| compound | system | theory | remark | phonon thermal conductivity at 300 K and a defect density of 1 × 10²¹ cm⁻³ [W m-1 K-1] |
|---|---|---|---|---|
| 4H-SiC | Sb_C, 4H, hexagonal carbon site, +1 charge state, electron-phonon scattering neglected, isotropic average | HSE06 (partly with r2SCAN force constants) + T-matrix and Boltzmann transport | the same calculation in r2SCAN missed its lab check on dopants that give free carriers; the defect's scattering is probably a little low; rough, as it's largely extrapolated to long waves; from a small supercell, whose images affect the defect strongly | 48.6 |